{"formula": "VMo2S4", "sg": "C2/m", "xc": "r2SCAN", "E_f [eV per atom]": -0.98}
{"formula": "Hf2B", "sg": "C2/m", "xc": "r2SCAN", "E_f [eV per atom]": -0.51}
{"formula": "KP3I4", "sg": "P-1", "xc": "r2SCAN+rVV10", "E_f [eV per atom]": -0.42}
{"formula": "Au3VO4", "sg": "P-3m1", "xc": "r2SCAN", "E_f [eV per atom]": -0.90}